Calculated properties

Calculations on Mg on Si's site next to a vacancy of C in 4H-SiC (P63mc) (4H polytype, charge +1, spin 1/2, on the hexagonal site of Si and the quasi-cubic site of C, about C1 symmetry, nucleus: C with 4 Si at 1.88 to 1.89 Å, 2.91 Å from the atom with the most spin, the 2nd highest in isotropic coupling's size of 3 such) with r2SCAN on HSE06 geometries (remark: in a test radical the isotropic part was over 25% off the all-electron value) yield an isotropic HFCC for ¹³C of 14.2 MHz and a ¹³C anisotropic hyperfine parameter b (A∥ = a + 2b) of 5.21 MHz.

With r2SCAN-D4//PBE0-D3(BJ), we obtain for the gas-phase reaction La(iPrCp)3 + H2O → La(iPrCp)2(OH) + iPrCpH (remark: not checked against measurements; the saddle lies below the separated products; the barrier from the reactants' complex may be much higher) an apparent enthalpy barrier of the single step at 298 K, relative to infinitely separated reactants of 11.7 kJ/mol.

With B2GP-PLYP-D3(BJ)//ωB97X-D3(BJ), we obtain for the gas-phase dissociative ionization e⁻ + GaMe2(NC4H8) → GaMe2⁺ + NC4H8 + 2 e⁻ (ligand: pyrrolidino) (remark: not checked against measurements) a thermochemical threshold at 0 K of 9.32 eV.

With r2SCAN+rVV10 on rescaled r2SCAN geometries, we obtain for one O atom captured by the Ti monovacancy in TiB2 (titanium boride) (#191) (O next to 2 B, including the vacancy's formation, O taken from H2O with release of H2, removed Ti referred to the pure element) (remark: not checked against measurements) a solution energy without ZPE correction of 8.14 eV and an impurity solution energy after r2SCAN zero-point correction of 7.93 eV.

With transition-state theory on optB88-vdW//r2SCAN+rVV10, we obtain for iodoethane adsorbed on amorphous SiO2 with 4.1 OH per 100 Å² of surface (1.45 nm² cell, gas at 10 Pa) (remark: not checked against measurements; one patch of a glass that a learned potential made; the slab has a lower form) a log10 θ_mol,eq (fractional, non-reactive) at 250 °C of -4.1.

With ωB97M-V//ωB97X-D3(BJ), we obtain for the gas-phase dissociative ionization e⁻ + Mo(MeCp)(CO)(NO) → Mo(MeCp)(CO)⁺ + NO + 2 e⁻ (remark: not checked against measurements; far from the other functionals) a thermochemical threshold at 0 K of 9.23 eV.

With transition-state theory on rev-vdW-DF2//r2SCAN+rVV10, we obtain for the reaction MoCl4* + H2 → MoHCl3* + HCl on MoCl5-reacted AlN(0001) (N-H* → N-MoCl4*, HCl byproduct) with an initial termination of NH2 on 3/4 and NH3 on 1/4 of the top Al sites (1.00 nm² cell, gas at 10 Pa) (remark: not checked against measurements; the polar slab has an unscreened field; the precursor's own reaction is doubtful) an Arrhenius E_a of the reaction from the adsorbed state at 250 °C of 1.27 eV, a log10 of the forward rate constant from the adsorbed state (s⁻¹) at 250 °C of -2.0, a log10 of the rate constant of the reverse reaction in s⁻¹ at 250 °C of 6.4, an Arrhenius-form activation energy for release of the gaseous product from the surface at 250 °C of 0.37 eV, a common logarithm of k_des in s⁻¹ for the volatile product at 250 °C of 11.6 and a log10 of the reactive sticking probability at 250 °C of -14.9.

Calculations on the Ge-Zn pair (GeSi–ZnSi) in diamond cubic Si (#227) (charge -2) with r²SCAN (remark: such values missed their lab check; one k-point can split like atoms by about 0.3 eV; the frozen core may make Si's shifts 10 to 20% too large) yield a Si 2p binding-energy shift from the defect-free crystal in the initial-state approximation (average of 3 atoms 2.9 Å from the defect center) of -1.27 eV, a Si 2p binding-energy shift from the defect-free crystal in the initial-state approximation (average of 3 atoms 3.0 Å from the defect center) of -0.62 eV, a mean Si 2p BE shift vs. defect-free bulk in the initial-state approximation (4 atoms 4.0 Å from the defect centre, lower-valued of 2 groups at this distance) of -0.64 eV, a mean Si 2p BE shift vs. defect-free bulk in the initial-state approximation (3 atoms 4.0 Å from the defect centre, higher-valued of 2 groups at this distance) of -0.51 eV and a Si 2p binding-energy shift from the defect-free crystal in the initial-state approximation (average of 3 atoms 4.8 Å from the defect center) of -0.63 eV.

With transition-state theory on r2SCAN+rVV10, we obtain for the reaction Ge-H* + HfCl4 → Ge-HfCl3* + HCl (ligand exchange on a hydrogen-ended surface) on Ge(111) whose outermost Ge atoms each hold one H (1.25 nm² cell) (remark: not checked against measurements) a base-10 logarithm of the per-site rate (s⁻¹, per free site) of barrier crossing from the gas at 1 Torr and 100 °C of -17.1, a base-10 logarithm of the per-site rate (s⁻¹, per free site) of barrier crossing from the gas at 1 Torr and 200 °C of -13.2, a base-10 logarithm of the per-site rate (s⁻¹, per free site) of barrier crossing from the gas at 1 Torr and 300 °C of -10.6, a base-10 logarithm of the per-site rate (s⁻¹, per free site) of barrier crossing from the gas at 1 Torr and 400 °C of -8.8, a log10 of the rate constant in s⁻¹ from the adsorbed state at 100 °C of -10.5 and a log10 of the rate constant in s⁻¹ from the adsorbed state at 200 °C of -5.6.

With PBE0-D3(BJ)//ωB97X-D3(BJ), we obtain for dissociative electron attachment to gas-phase C2H5Br forming CH3⁻ and CH2Br (parent molecule: bromoethane) (remark: not checked against measurements) a thermochemical threshold at 0 K of 3.80 eV.

With r2SCAN ΔSCF, we obtain for an O atom (neighbours Zn at 1.91 Å (which has 4 O), In at 2.04 Å (5 O), In at 2.11 Å (5 O)) in a-In–Ga–Zn–O with cation ratio In:Ga:Zn = 3:1:2 (defect-free, quenched sample 5) (remark: not checked against measurements; a learned potential made the glass) an O 1s core-level binding energy shift relative to the O average in the defect-free film of -0.40 eV.

Calculations on polar orthorhombic (Pca21) ZrO2 with Ga on 6.25% of the cation sites and Ta on 6.25% of the cation sites (stress-free, one quasi-random Zr28Ga2Ta2O64 cell, uniform polarization reversal through the tetragonal structure) with r2SCAN+rVV10 (remark: this method missed its lab check; real films switch at far lower fields) yield an intrinsic coercive field for forward switching, from the steepest slope of the energy path of 6.0 MV/cm and an intrinsic E_c from the steepest slope of the path (backward) of 7.2 MV/cm.

With rev-vdW-DF2, we obtain for SiMe3Cl adsorbed on bare TiN(111), ending in Ti (coverage 1.08 per nm², intact) (remark: at best metastable, as a reacted form is lower in r2SCAN+rVV10) a shortest Cl_ads–Ti_surf bond distance of 2.52 Å.

With r2SCAN+rVV10//rev-vdW-DF2, we obtain for a layer of adsorbed C6H6 on silicon-terminated Mo5Si3 (110) (1.68 nm² cell) (remark: not checked against measurements) an integral adsorption energy per adsorbate at 4.2 nm⁻² (negative if bound) of -0.58 eV.

With r²SCAN, we obtain for an H atom (neighbours Zn at 1.65 Å (which has 4 O), Zn at 1.67 Å (3 O); nearest O at 2.68 and 2.70 Å) at an O vacancy holding one H (charge +1; as H on metal; the missing O was bonded to 2 Ga and 1 Zn; nearest metals Zn at 2.2 Å, Ga at 2.2 Å, Ga at 2.4 Å, Zn at 2.8 Å and Ga at 3.2 Å) in amorphous InGaZnO4 (remark: such values missed their lab check, which had only other elements; a learned potential made the glass) a NQCC C_Q for ²H of 0.072 MHz and an EFG asymmetry parameter η of 0.26.

Calculations on interstitial Co in alpha-Al2O3 (R-3c) (net spin 0 μB at charge -1 and 1 μB at charge -2) with DD-r2SCAN (remark: a lower electronic state was found; one vibration describes it poorly; such values missed their lab check) yield a Huang–Rhys S of the final charge state -1 after a vertical transition at the geometry of charge state -2 of 89, a ħΩ (charge -1, -1/-2 configuration coordinate) of 35 meV and a ħΩ (charge -2, -1/-2 configuration coordinate) of 41 meV.